First-principles data

| crystal | symmetry | system | functional | remark | result |
|---|---|---|---|---|---|
| WAlN2 | P3m1 | - | PBEsol | - | electronic density of states near the Fermi level (within about 0.2 eV) 0.661 states/eV per atom; average electron speed at the Fermi level 2.471 10⁵ m/s; arithmetic mean of the Voigt and Reuss shear moduli 103.2 GPa; Hill Young's modulus E_H 272.4 GPa; c11 388.0 GPa; c12 159.4 GPa |
| CuRuTi2 | P4mm, No. 99 | - | r2SCAN | - | electronic density of states near the Fermi level (within about 0.2 eV) 0.896 states/eV per atom; average electron speed at the Fermi level 2.756 10⁵ m/s; unscreened plasma energy averaged over polarisation directions 3.990 eV; in-plane Drude plasma frequency 3.794 eV; free-carrier plasma energy in the c direction 4.356 eV; (ρλ)_avg over directions 10.24 10⁻¹⁶ Ω m² |
| Ni2LaP2 | I4/mmm, No. 139 | - | LAK | - | electronic density of states near the Fermi level (within about 0.2 eV) 0.352 states/eV per atom |
| CrB-type LaGa | Cmcm | - | PBEsol | - | electronic density of states near the Fermi level (within about 0.2 eV) 0.941 states/eV per atom; average electron speed at the Fermi level 2.315 10⁵ m/s; unscreened plasma energy averaged over polarisation directions 2.590 eV; (ρλ)_avg over directions 25.17 10⁻¹⁶ Ω m² |
| Ru2LaP2 | I4/mmm, No. 139 | using the LaNi2P2 cell parameters | PBEsol | - | electronic density of states near the Fermi level (within about 0.2 eV) 0.449 states/eV per atom |
| TaW2 | P-3m1 | - | PBE | - | electronic density of states near the Fermi level (within about 0.2 eV) 0.450 states/eV per atom; average electron speed at the Fermi level 7.205 10⁵ m/s |
| ZrS (zirconium monosulfide) | P4/nmm, No. 129 | shear strain of +2.25% between the [100] and [001] directions | GFN1-xTB (tight binding) | doubtful: the cells may differ in a second way, such as a distortion that only some of them made, so their differences needn't come from the stated change | electronic density of states near the Fermi level (within about 0.2 eV) 2.853 states/eV per atom; average electron speed at the Fermi level 0.759 10⁵ m/s; strain energy -11.72 meV/atom; shearing stress -2.292 GPa |
| In2Cd | Fm-3m, No. 225 | - | LDA | - | electronic density of states near the Fermi level (within about 0.2 eV) 0.370 states/eV per atom; average electron speed at the Fermi level 13.35 10⁵ m/s; arithmetic mean of the Voigt and Reuss shear moduli 6.61 GPa; Hill Young's modulus E_H 19.00 GPa; c11 57.24 GPa; c12 45.44 GPa |